rev-vdW-DF2 gives the reaction ZrI4* + Al* → ZrI3* + AlI* on Al-terminated D023-ZrAl3(110) (remark: the saddle is only one stage's, and another may be higher; DFT didn't follow the whole path) a Zr-I distance in the transition state (breaking bond) of 3.77 Å, a I-Al distance in the transition state (forming bond) of 2.58 Å, a magnitude of the transition state's imaginary frequency (rigid slab) of 34 cm-1 and a zero-point correction to the forward barrier of -0.01 eV.